Simulation summary

At the EAM (force field) level, a (010)-oriented surface of Cu2Ag7 (space group P-1, No. 2) (9.6 Å thin film) shows a surface energy of 1.20 J/m2.